Computed values

formula & symmetry & method & remark & result \\
\hline
PtMg2Si & Fm-3m, no. 225 & r²SCAN & - & density 6.94 g/cm^3; crystal binding energy relative to isolated atoms 3.79 eV per atom; total DOS at the Fermi energy 0.30 per eV per atom \\
BaCaCuMnO5 & P4/nmm & r²SCAN & the magnetic order is undecided & largest local moment 2.27 Bohr magnetons; μ_0M_s 0.00 T; energy change from FM to the most stable non-FM ordering -0.6 meV per magnetic atom \\
MgK4P2 & R-3m, no. 166 & HSE06 & - & computed smallest valence-to-conduction band separation at the same k-point 1.28 eV \\
Eu3(PO4)2 (europium(II) phosphate) & R-3m, no. 166 & the free ion's multiplets & - & free-ion μ_eff of the f ion at 300 K 7.9 Bohr magnetons \\
BiBaKCl6 & P-31c, no. 163 & r²SCAN & - & computed smallest valence-to-conduction band separation at the same k-point 4.58 eV \\
TiV2Mo & Fm-3m & GGA-PBE & - & shear modulus μ 33 GPa; modulus of elasticity in tension 93 GPa \\
CdPdCl6 & R-3 & r²SCAN+rVV10 & - & shear modulus μ 18 GPa; modulus of elasticity in tension 47 GPa \\
TaRbTe3 & P63/mmc, no. 194 & HSEsol & - & formation energy -0.65 eV per atom \\
GaFeRh2 & Fm-3m, no. 225 & GGA-PBE & - & density 10.02 g/cm^3; ΔE vs. competing phases -52 meV/atom; crystal binding energy relative to isolated atoms 5.16 eV per atom; total DOS at the Fermi energy 1.19 per eV per atom \\
UNiSn & F-43m & GGA-PBE & - & magnetic moment per atom 0.67 μB/atom \\
Sn2Cs3Br7 & I4/mmm, no. 139 & r²SCAN & - & computed smallest valence-to-conduction band separation at the same k-point 1.13 eV \\
Li2Mg(CO3)2 & C2 & PBE0 & - & mean atomic volume 10.8 Å³ per atom \\